Calculated properties

We ran r²SCAN on a neutral Se<sub>S</sub> center in Sr<sub>3</sub>SSe<sub>2</sub> (space group Immm, orthorhombic) (30-atom cell) and found that its mean radial shift ⟨Δr⟩ of the defect's first neighbours (negative if inward) is 0.050 Å and its greatest distance moved by any host atom is 0.051 Å.
We ran r²SCAN on a neutral Au<sub>Ga</sub> center in ScAuGa (space group P6<sub>3</sub>/mmc, hexagonal) (36-atom cell) and found that its mean radial shift ⟨Δr⟩ of the defect's first neighbours (negative if inward) is 0.145 Å and its greatest distance moved by any host atom is 0.203 Å.
We ran r²SCAN on a neutral Ga<sub>Al</sub> center in Hf<sub>2</sub>Ga<sub>2</sub>Al (space group Fdd2, orthorhombic) (30-atom cell) and found that its mean radial shift ⟨Δr⟩ of the defect's first neighbours (negative if inward) is 0.000 Å and its greatest distance moved by any host atom is 0.029 Å.
We ran r²SCAN on a neutral Ir-on-Ga antisite (12-fold site) in ZrIrGa5 (space group P4/mmm) (28-atom cell) and found that its mean radial shift ⟨Δr⟩ of the defect's first neighbours (negative if inward) is -0.062 Å and its greatest distance moved by any host atom is 0.179 Å.
We ran r²SCAN on a neutral Sb vacancy (next to 4 Ga) in Ga3AlP2Sb2 (space group Pmm2) (32-atom cell) and found that its mean radial shift ⟨Δr⟩ of the defect's first neighbours (negative if inward) is -0.201 Å and its greatest distance moved by any host atom is 0.649 Å.
When a neutral Vac<sub>Ba</sub> center in BaPt<sub>2</sub>Al<sub>2</sub> (space group P4/nmm, tetragonal) (30-atom cell) is calculated with r²SCAN, the mean radial shift ⟨Δr⟩ of the defect's first neighbours (negative if inward) is -0.070 Å and the greatest distance moved by any host atom is 0.160 Å.
When a neutral Vac<sub>Ti</sub> center (site 2 of 2) in Ti<sub>3</sub>Ta<sub>3</sub>Si<sub>4</sub> (space group C2, monoclinic) (30-atom cell) is calculated with r²SCAN, the mean radial shift ⟨Δr⟩ of the defect's first neighbours (negative if inward) is -0.112 Å and the greatest distance moved by any host atom is 0.206 Å.
When a neutral Vac<sub>Al</sub> center (4-fold site) in Y<sub>2</sub>AgZn<sub>4</sub>Al<sub>3</sub> (space group P-4m2, tetragonal) (30-atom cell) is calculated with r²SCAN, the mean radial shift ⟨Δr⟩ of the defect's first neighbours (negative if inward) is -0.660 Å and the greatest distance moved by any host atom is 2.421 Å.
When a neutral O vacancy (site 1 of 6) in CdZn2O3 (space group Pm) (24-atom cell) is calculated with r²SCAN, the mean radial shift ⟨Δr⟩ of the defect's first neighbours (negative if inward) is -0.113 Å and the greatest distance moved by any host atom is 0.337 Å.
We ran r²SCAN on a neutral Vac<sub>La</sub> center in LaHfP<sub>2</sub> (space group R-3m, rhombohedral) (28-atom cell) and found that its mean radial shift ⟨Δr⟩ of the defect's first neighbours (negative if inward) is -0.012 Å and its greatest distance moved by any host atom is 0.069 Å.
We ran r²SCAN on a neutral Vac<sub>Si</sub> center (next to 4 Mo, 1 Nb and 5 Si) in NbWMo<sub>2</sub>Si<sub>8</sub> (space group I4/mmm, tetragonal) (24-atom cell) and found that its mean radial shift ⟨Δr⟩ of the defect's first neighbours (negative if inward) is 0.010 Å and its greatest distance moved by any host atom is 0.119 Å.
We ran r²SCAN on a neutral Vac<sub>Ag</sub> center in Sc<sub>4</sub>Pt<sub>2</sub>PdAg (space group R-3m, rhombohedral) (32-atom cell) and found that its mean radial shift ⟨Δr⟩ of the defect's first neighbours (negative if inward) is -0.072 Å and its greatest distance moved by any host atom is 0.079 Å.
When a neutral Va<sub>V</sub> center (6-fold site) in V<sub>3</sub>Ni<sub>4</sub>Si<sub>4</sub> (space group Immm, orthorhombic) (33-atom cell) is calculated with GGA-PBEsol, the mean radial shift ⟨Δr⟩ of the defect's first neighbours (negative if inward) is -0.092 Å and the greatest distance moved by any host atom is 0.132 Å.
When a neutral Sr vacancy in Sr2Pt6BP (space group R-3m) (30-atom cell) is calculated with r²SCAN, the mean radial shift ⟨Δr⟩ of the defect's first neighbours (negative if inward) is -0.031 Å and the greatest distance moved by any host atom is 0.172 Å.
We ran r²SCAN on a neutral Ir<sub>Sc</sub> center in ScFeIrRh (space group F-43m, cubic) (32-atom cell) and found that its mean radial shift ⟨Δr⟩ of the defect's first neighbours (negative if inward) is 0.015 Å and its greatest distance moved by any host atom is 0.094 Å.
We ran r²SCAN on a neutral Ti<sub>Si</sub> center (7-fold site) in TiCoNi<sub>2</sub>Si<sub>2</sub> (space group P2<sub>1</sub>/m, monoclinic) (24-atom cell) and found that its mean radial shift ⟨Δr⟩ of the defect's first neighbours (negative if inward) is 0.153 Å and its greatest distance moved by any host atom is 0.783 Å.